First-principles data

[r2SCAN meta-GGA] TmRu₄B₄ [I4₁/acd]: CIELAB lightness L* = 79, CIE a* = -1, CIELAB b* = 3, C* value in CIELAB color space = 3